Calculated properties

C$_{13}$H$_{12}$BF$_2$N$_3$ in P$\bar{1}$, No. 2; HSE06; calculated minimum direct energy gap 2.63 eV; calculated band gap with SOC 2.56 eV
double perovskite La$_2$ZnMnO$_6$; r²SCAN+U; average spin moment per Mn atom including induced moments 3 μ_B
MnNi$_5$As in P4/mmm, No. 123; r2SCAN; magnitude of the As quadrupole coupling constant 24.4 MHz; maximum arsenic nuclear quadrupole resonance (NQR) frequency 12.2 MHz
Ta$_4$W$_3$Cr in P4/mmm, No. 123; r2SCAN; mean Bader effective charge Q$_B$ of Ta 0.60 e; mean Bader effective charge Q$_B$ of W -0.73 e; mean Bader effective charge Q$_B$ of Cr -0.22 e